DFT results

According to LAK on r2SCAN geometries, an H atom (neighbours Zn at 1.64 Å (which has 3 O), Zn at 1.70 Å (3 O); nearest O at 2.56 and 2.58 Å) at interstitial H (charge -1; as H on metal; nearest metals Zn at 1.6 Å, Zn at 1.7 Å, Zn at 2.4 Å, Zn at 2.4 Å and Zn at 3.0 Å) in Ga-Zn-O in the amorphous phase (Ga:Zn at. ratio 1:5) (remark: such values missed their lab check, which had only other elements; a learned potential made the glass; usually not the lowest form at this charge) has a ²H quadrupole coupling C_Q (eQV_zz/h) of -0.050 MHz and a quadrupolar asymmetry parameter ηQ of 0.80.

At the r2SCAN meta-GGA level, a single Mo interstitial in low-density amorphous SiO₂ (net charge 0, mean of per-cell minimum-energy sites) (remark: this method missed its lab check; the glass is a bond-switching model) shows a distance between Mo and the closest atom of 1.98 angstrom.